Computed values

* hexagonal ScNbN2 in P63/mmc, no. 194: HSE06 heat of formation -1.80 eV atom⁻¹
* Pd5Ag2Sn in I4/mmm, (112) surface: r²SCAN vacuum work function 4.58 eV
* orthorhombic AgGaTeSe(102) slab in I212121, no. 24: r²SCAN surface energy 0.32 J/m2
* hexagonal Hf6CoGa2 in P-62m, no. 189: PBEsol mass per unit volume 12.60 g cm⁻³, energy relative to competing phases -15 meV/atom, DOS at the Fermi level 1.19 per eV per atom
* monoclinic HfTa2Te6 in C2/m, no. 12: r²SCAN+rVV10 interlayer slip barrier per unit area 3.22 meV Å⁻², interlayer sliding barrier (at the harder gap if there are two) 3.22 meV Å⁻²
* tetragonal ThP2S6 in P42/m, no. 84: r²SCAN net magnetic moment μ 0.00 μB per atom
* orthorhombic SrPt2In5 in Immm, no. 71: r²SCAN net magnetic moment μ 0.00 μB per atom
* AlB2-type vanadium diboride: PBEsol compression modulus 301 GPa [experimental value: bulk modulus = 286 GPa]